Computed values

With PET-OMat-S (machine-learned potential), we obtain for CuFeP2O6 [R3, No. 146] (remark: without LO-TO splitting) a highest-frequency Γ mode without LO–TO splitting of 1106 1/cm. Calculations on Ni3CuInBi [P3m1] with LDA (remark: doubtful: it includes the strain energy of another functional's geometry) yield a formation energy of 0.13 eV/atom. Calculations on CO [Pnma] (at 0.5 GPa) with LDA (remark: doubtful) yield a hole effective mass (harmonic mean over directions) of 4.508 mₑ. Calculations on CoGe2 [C2/m] (+3% biaxial strain in the (001) plane, other dimensions held) with BEEF-vdW yield an electronic DOS in a window of about ±0.2 eV centered on the Fermi energy of 0.574 states/eV per atom. Calculations on AlGa2In2Sb5 [I-4m2, No. 119] with MN12-SX yield a calculated energy band gap of 0.43 eV. Calculations on CaYPd4Si2P2 [P4mm] (+3% uniaxial strain along [110], other dimensions held) with PET-OMat-S (machine-learned potential) yield a total energy per atom referenced to zero strain of 6.358 meV atom⁻¹ and a uniaxial stress (+ tensile, − compressive) of 3.752 GPa. With mBEEF, we obtain for FeCoPt [P63/mmc] (at 3 GPa) a calculated energy band gap of 0.00 eV. Calculations on WCo4Al [F-43m] with r2SCAN (remark: doubtful) yield a formation energy of 0.04 eV/atom. Calculations on C18H10Cl2O2S2 [P21/c, No. 14] with HSE06+D3 yield a calculated energy band gap of 1.95 eV. With PET-OMat-S (machine-learned potential), we obtain for AlCu2Nb [P4/mmm, No. 123] a frequency of the lowest Γ-point optical mode (negative values denote imaginary frequencies) of 149.0 1/cm. With r2SCAN, we obtain for Sn4Zn2Ba3 [C2/m, No. 12] (+2% biaxial strain in the (001) plane) a lattice constant a of 13.38 Å, a b of 4.815 Å, a unit-cell edge length c of 9.516 Å, a density ρ of 5.542 g/cm3, a nearest-neighbor distance averaged over all atoms of 2.981 Å and a d_min(Sn–first shell) of 2.657 Å. With r2SCAN, we obtain for SnMg2SiN4 [I-4, No. 82] (-4.5% biaxial strain in the (001) plane, other dimensions held) a total energy per atom referenced to zero strain of 58.20 meV atom⁻¹ and a mean in-plane stress σ∥ (positive = tensile) of -18.71 GPa. With HSE06, we obtain for TiLiLaO4 [P4/nmm, No. 129] (at 9 GPa) a calculated minimum vertical band gap of 4.601 eV. With GFN1-xTB (tight binding), we obtain for fcc Ir [Fm-3m] (+1.5% biaxial strain in the (110) plane) a total energy per atom referenced to zero strain of 9.304 meV atom⁻¹ and a mean in-plane stress σ∥ (positive = tensile) of 5.894 GPa. With MACE-MPA-0 (machine-learned potential), we obtain for Sn2NbS4Se2 [P3m1, No. 156] (remark: doubtful: it includes the strain energy of another functional's geometry) a formation energy of -0.34 eV/atom. With r2SCAN, we obtain for PdIn [Pm-3m] (+3.6% biaxial strain in the (110) plane) an electronic DOS in a window of about ±0.2 eV centered on the Fermi energy of 0.340 states/eV per atom, a total energy per atom referenced to zero strain of 22.15 meV atom⁻¹ and a mean in-plane stress σ∥ (positive = tensile) of 5.021 GPa. With r2SCAN, we obtain for AlMo [Pmma, No. 51] a volume per atom of 15.2 Å³/atom. With PBEsol, we obtain for Mo4Co2Ta3 [P-3m1, No. 164] a net spin moment of 0.35 μB per atom. With r2SCAN, we obtain for Mo5Ge3 [I4/mcm, No. 140] (-1.5% uniaxial strain along [110]) a strain averaged over the two transverse directions of 0.446 %. Calculations on MnAu8Cu2 [C2/m] (+0.75% biaxial strain in the (100) plane) with HSE06 yield a net spin moment of 0.40 μB per atom. With PBEsol, we obtain for Pt2YGe2 [I4/mmm, No. 139] an electronic DOS in a window of about ±0.4 eV centered on the Fermi energy of 0.555 states/eV per atom and a max. Γ phonon freq. (computed cell) of 278.4 1/cm. Calculations on ZnNa2SiSe4 [I-42m, No. 121] with WC yield a volume per atom of 25.9 Å³/atom. With r2SCAN, we obtain for YSc2InN4 [Cm] a volume per atom of 12.6 Å³/atom. With PBEsol, we obtain for MnHf6As2 [P-62m, No. 189] (remark: doubtful) a net spin moment of 0.13 μB per atom.